First-principles data

1. uncovered (110) face of molybdenum, Ti atom (bonded to 4 I, and to 4 Mo of the surface) of intact adsorbed TiI4, coverage 0.89 per nm²: r2SCAN+rVV10 (remark: partly dissociated, with a bond stretched by over 18%; at best metastable, as a reacted form is lower) shortest Ti-I bond distance 2.86 angstrom, longest Ti–I bond length 3.01 angstrom, length of the shortest bond from titanium to surface molybdenum 2.52 angstrom, d_max(Ti–Mo_surf) 3.27 angstrom, z coordinate relative to the highest non-hydrogen atom of the slab without adsorbate 2.1 angstrom